Task: estimate the r²SCAN result for a (0001)-oriented hexagonal Zr5Sb3S surface (P63/mcm, no. 193) (Zr2S termination above Zr3Sb3).
Answer: work function 3.08 eV

Q: What does r²SCAN give for a (10-11)-oriented hexagonal MgZr3C2 surface (P63/mmc, no. 194) (Zr (out of MgZrC) termination above C, Mg (out of MgZrC), Zr, Zr, ZrC (out of MgZrC) and C)?
A: The work function is 3.16 eV.

Q: What does RPA+ on r²SCAN's orbitals give for N hopping between interstitial positions in hexagonal lanthanum sesquioxide (charge state -3) (remark: this method missed its lab check)?
A: The migration barrier (within the (0 0 1) plane) is 1.48 eV.

Task: estimate the r²SCAN result for a (0 0 1)-oriented tetragonal Fe4AgAl5 surface (P4/mmm, no. 123) (Al termination above Fe and Al).
Answer: work function 3.24 eV

Task: estimate the r²SCAN+rVV10 result for CoTaTe3 (P21/m).
Answer: layer thickness between outermost nuclei 4.38 Å, layer strain when freed -0.4 %, layer spacing in the crystal 6.92 Å and shortest contact between layers 3.84 Å

Q: What does r²SCAN give for a (11-22)-oriented hexagonal Zr5Pb3Sb surface (P63/mcm, no. 193) (Pb termination above 2 Zr)?
A: The tensile surface stress averaged over directions is 2.0 N/m.

Q: What does r²SCAN give for a (1 1 0)-oriented cubic Ru2TiGe surface (Fm-3m, no. 225) (Ru2TiGe termination above Ru2TiGe)?
A: The work function is 4.36 eV.

Q: What does r²SCAN give for a dilute Si solute in TiVN2 (P4/mmm) (remark: it replaces V)?
A: The heat of solution at saturation is 1.69 eV and the change of volume is -1.8 Å³ per solute atom.